Simulation summary

We ran r²SCAN with semicore states on an O atom (bonded to 1 In, 2 Ga and 1 Zn at 1.87 to 2.24 Å) in amorphous InGaZnO4 quenched at 3 K/ps (quenched structure 8, no defects) (remark: such values missed their lab check; a learned potential made the glass) and found that its nuclear quadrupole coupling constant C_Q of ¹⁷O is -2.06 MHz.

We ran transition-state theory with Eckart tunneling on PBE0-D3(BJ)//ωB97X-D3(BJ) on SiCl4 + Al(C2H5)3 → SiCl3CH2CH3 + Al(C2H5)2Cl (gas-phase ligand exchange) (remark: not checked against measurements) and found that its log10 k at 100 °C (high-pressure limit, k in cm³ molecule⁻¹ s⁻¹) is -25.3, its log10 k at 200 °C (high-pressure limit, k in cm³ molecule⁻¹ s⁻¹) is -23.3, its log10 k at 300 °C (high-pressure limit, k in cm³ molecule⁻¹ s⁻¹) is -21.9 and its log10 k at 400 °C (high-pressure limit, k in cm³ molecule⁻¹ s⁻¹) is -21.0.

When Co(Me-amd)2 adsorbed on Co/Si-terminated CoSi(100) precovered with 6.4 Cl per nm² (1.56 nm² cell, Me-amd: N,N'-dimethylacetamidinate) is calculated with rev-vdW-DF2, the maximum C-C bond length within the adsorbate is 1.50 Å.

When one CO2 molecule in amorphous SiO2 (at one cell's bottleneck, in a ring of 9 Si and 9 O atoms, centred 2.4 Å from the nearest atom of the undisturbed glass, closest contact C to O 2.53 Å) is calculated with transition-state theory on r²SCAN+rVV10 (remark: not checked against measurements; a learned potential made the glass; may hold only below about 10^4 Pa; uncertain by an order of magnitude or more; a real film may be far more permeable), the log10(P in mol/m/s/Pa) for the given cell, dilute-gas regime, 25 °C is -14.0.

We ran transition-state theory on ωB97M-V//PBE0-D3(BJ) on the gas-phase reaction InEt3 + H2S → InEt2(SH) + C2H6 (remark: not checked against measurements; the barrier from the reactants' complex may be much higher) and found that its log10 of the rate per molecule in s⁻¹ at a co-reactant partial pressure of 100 Pa and 200 °C is -2.0, its log10 of the rate per molecule in s⁻¹ at a co-reactant partial pressure of 100 Pa and 300 °C is -1.3 and its log10 of the rate per molecule in s⁻¹ at a co-reactant partial pressure of 100 Pa and 400 °C is -0.8.

When the breakup of a free P(SiH3) molecule into atomic phosphorus and SiH3⁻ on electron capture is calculated with B2GP-PLYP-D3(BJ)//ωB97X-D3(BJ) (remark: not checked against measurements), the Eth (thermochemical, 0 K) is 1.35 eV.

We ran B2GP-PLYP-D3(BJ)//ωB97X-D3(BJ) on the gas-phase dissociative electron attachment e⁻ + TeOF4 → TeF4 + O⁻ (remark: not checked against measurements) and found that its Eth (thermochemical, 0 K) is 0.31 eV.

When interstitial Si in orthorhombic zirconium disilicide (Cmcm) is calculated with PBEsol + transition-state theory with r²SCAN vibrations (remark: the same calculation in r2SCAN missed its lab check on diffusion in compounds), the log10(D_defect,a / cm² s⁻¹) at 300 °C is -9.8.